Crystal	Space group	System	Functional	Remark	Energy relative to its best terrace site [eV]
Cu (copper)	Fm-3m	atomic I adsorbate on the (100)-oriented surface, unreconstructed, with the step along [011], on the vicinal (9 -1 1) surface with terraces 11.4 Å wide, one I per 7.6 Å of step, with I at the step, bonded to 2 Cu of the step's edge and 1 Cu of the step's foot	PBEsol	not checked against measurements	0.10